* wurtzite AlN in P6_3mc, native N interstitial next to a native N interstitial, q = +1, point group C1: HSE06 at r2SCAN's lattice mean distance from N to 2 N neighbours (for the other of the defect's two N) 1.367 Å, mean distance from N to 2 N neighbours (for one of the defect's two N) 1.367 Å